| Formula | Symmetry | System | Theory | Remark | CBM depth below vacuum [eV] |
|---|---|---|---|---|---|
| MoCrO5S | Pm | free-standing 2D crystal, 2-layer-thick film | r2SCAN+rVV10 | doubtful | 7.21 |
| MgHf2O5(010) | Cmcm | 10.4 Å slab | HSE06@PBE | - | 3.21 |